| formula | symmetry | theory | result | experimental value |
|---|---|---|---|---|
| delafossite CuFeO2 | R-3m | DFT-HSE06 | calculated electronic band gap 1.69 eV | band gap = 1.5 eV (p-type) |
| Cs2K3OsO6 | C2/m | DFT-HSE06 | magnitude of the largest Os magnetic moment within atomic spheres 0.42 Bohr magnetons | - |
| MnCrF5 | C2/c | r2SCAN+U | E_form -2.99 eV atom⁻¹ | - |
| Cs2Mo2O7 | C2/m, monoclinic | r2SCAN+rVV10 | cesium 5p occupation number per atom 6.0; Cs 5p-band center vs. VBM (occupied states) -5.66 eV; molybdenum 4d occupation number per atom 3.5; Mo 4d-band center vs. VBM (occupied states) -3.33 eV; oxygen 2p occupation number per atom 4.8; O 2p-band center vs. VBM (occupied states) -1.75 eV | - |
| Zr3Co | Cmcm, orthorhombic | DFT-r2SCAN | d ln μ/d ln V of the magnetic moment μ 4.59; bulk modulus 99.2 GPa | - |
| Mo3Ru | Pm-3n, cubic | DFT-r2SCAN | molybdenum 4d occupation number per atom 5.1; band center ε_4d − EF of occupied Mo states -2.93 eV; ruthenium 4d occupation number per atom 7.1; band center ε_4d − EF of occupied Ru states -3.21 eV | - |
| GeF4 | I-43m, cubic | r2SCAN+rVV10 | shear modulus 5.1 GPa; Young's modulus of elasticity 13.7 GPa; Poisson's ratio ν 0.34; crystal density 3.37 g/cm3; bulk modulus 14.4 GPa; universal elastic anisotropy (AU) 3.1 | density = 3.148 g/cm³ (solid) |
| Pd6ZnSb | P4/mmm | DFT-r2SCAN | antimony 5p occupation number per atom 3.0; band center ε_5p − EF of occupied Sb states -4.80 eV | - |
| C6H2O2Br4 | P21/c | r2SCAN+rVV10 | volume per atom 15.8 Å^3/atom | - |
| Li3CuCl6 | Cmc21, orthorhombic | DFT-r2SCAN | calculated electronic band gap 0.44 eV | - |
| La6As2Se3S | C2/m, monoclinic | r2SCAN+rVV10 | stiffness coefficient c44 77.8 GPa; stiffness coefficient c55 33.7 GPa; stiffness coefficient c66 28.6 GPa; stiffness coefficient c15 23.2 GPa; stiffness coefficient c25 -12.3 GPa; stiffness coefficient c35 -9.9 GPa | - |
| CuMgPt2O6 | Cmmm, orthorhombic | DFT-r2SCAN | stiffness coefficient c11 338 GPa; stiffness coefficient c12 128 GPa; stiffness coefficient c13 107 GPa; stiffness coefficient c22 377 GPa; stiffness coefficient c23 153 GPa; stiffness coefficient c33 366 GPa | - |